DFT results

DFT (r2SCAN) run on Ag2 S6 Sc2 Zr1 [P-31m] finished: gap slope with pressure = -60.5 meV/GPa, calculated gap slope with log volume = 3.92 eV, calculated least direct gap slope with log volume = 3.06 eV, hydrostatic bulk modulus = 64.7 GPa
DFT (r2SCAN) run on As1 Ca1 O3 [P-1] finished: gap slope with pressure = 17.5 meV/GPa, calculated gap slope with log volume = -0.98 eV, calculated least direct gap slope with log volume = -1.13 eV, hydrostatic bulk modulus = 55.7 GPa
DFT (r2SCAN) run on B3 Ba3 Ga1 O9 [R-3] finished: gap slope with pressure = 68.7 meV/GPa, calculated gap slope with log volume = -6.46 eV, calculated least direct gap slope with log volume = -6.57 eV, hydrostatic bulk modulus = 94.0 GPa
DFT (r2SCAN) run on CuRhO2 [P63/mmc] finished: gap slope with pressure = 5.5 meV/GPa, calculated gap slope with log volume = -0.95 eV, calculated least direct gap slope with log volume = -0.22 eV, hydrostatic bulk modulus = 173 GPa
DFT (r2SCAN) run on barium zinc oxide [Cmcm] finished: gap slope with pressure = 39.0 meV/GPa, calculated gap slope with log volume = -3.91 eV, calculated least direct gap slope with log volume = -4.01 eV, hydrostatic bulk modulus = 100 GPa
DFT (r2SCAN) run on As1 Na1 [P21/c] finished: gap slope with pressure = 49.6 meV/GPa, calculated gap slope with log volume = -1.41 eV, calculated least direct gap slope with log volume = -1.63 eV, hydrostatic bulk modulus = 28.4 GPa
r2SCAN+U run on Ca1 Fe1 Ga1 O4 [Cmcm] finished: gap slope with pressure = -2.0 meV/GPa, calculated gap slope with log volume = 0.24 eV, calculated least direct gap slope with log volume = 0.22 eV, log moment slope with log volume = 0.02, hydrostatic bulk modulus = 118 GPa
DFT (r2SCAN) run on melilite-type Na2LiBe2F7 finished: gap slope with pressure = 106 meV/GPa, calculated gap slope with log volume = -4.51 eV, calculated least direct gap slope with log volume = -5.14 eV, hydrostatic bulk modulus = 42.4 GPa
r2SCAN+U run on manganese metastannate [Pnma] finished: gap slope with pressure = 20.4 meV/GPa, calculated gap slope with log volume = -3.70 eV, calculated least direct gap slope with log volume = -4.67 eV, log moment slope with log volume = 0.08, hydrostatic bulk modulus = 181 GPa [experiment: bulk modulus = 196 GPa (perovskite, powder, isothermal, high-pressure phase, extrapolated to zero pressure, K' assumed 4, diamond anvil cell XRD)]
r2SCAN+rVV10 run on C6 Fe1 N6 Sn2 [P-3] finished: gap slope with pressure = -92.1 meV/GPa, calculated gap slope with log volume = 2.02 eV, calculated least direct gap slope with log volume = 0.84 eV, hydrostatic bulk modulus = 21.9 GPa
r2SCAN+rVV10 run on C20H40CoN4O12 [P-1] finished: gap slope with pressure = 5.3 meV/GPa, calculated gap slope with log volume = -0.06 eV, calculated least direct gap slope with log volume = 0.01 eV, hydrostatic bulk modulus = 12.1 GPa
DFT (r2SCAN) run on ordered Sr0.5Ca0.5O2 [C2] finished: gap slope with pressure = 32.5 meV/GPa, calculated gap slope with log volume = -2.72 eV, calculated least direct gap slope with log volume = -4.07 eV, hydrostatic bulk modulus = 83.8 GPa
r2SCAN+U run on TiVO4 [C2/m] finished: gap slope with pressure = -14.4 meV/GPa, calculated gap slope with log volume = 2.55 eV, calculated least direct gap slope with log volume = 2.27 eV, log moment slope with log volume = 0.50, hydrostatic bulk modulus = 177 GPa
DFT (r2SCAN) run on O8 P2 Sn1 Sr1 [C2/c] finished: gap slope with pressure = 59.3 meV/GPa, calculated gap slope with log volume = -3.97 eV, calculated least direct gap slope with log volume = -3.89 eV, hydrostatic bulk modulus = 66.9 GPa
DFT (r2SCAN) run on Ba2 Bi1 O6 V1 [Cmc21] finished: gap slope with pressure = -23.2 meV/GPa, calculated gap slope with log volume = 0.89 eV, calculated least direct gap slope with log volume = 0.79 eV, hydrostatic bulk modulus = 38.2 GPa
DFT (r2SCAN) run on Mg3HfTi2N6 [C2/m] finished: gap slope with pressure = -5.5 meV/GPa, calculated gap slope with log volume = 1.14 eV, calculated least direct gap slope with log volume = 0.77 eV, hydrostatic bulk modulus = 208 GPa